[r2SCAN+rVV10] (100)-oriented Zn3BeS4 surface [Pmn21]: surface energy = 0.67 J/m2
[DFT (r2SCAN)] (001)-oriented Ta3MoNi2 surface [Fmm2], non-spin-polarized: surface energy = 2.94 J/m2
[DFT (r2SCAN)] (01-12)-oriented RbZr2S3 surface [P-3m1]: surface energy = 0.41 J/m2
[DFT (r2SCAN)] (0001)-oriented Hg surface [R-3m]: surface energy = 0.33 J/m2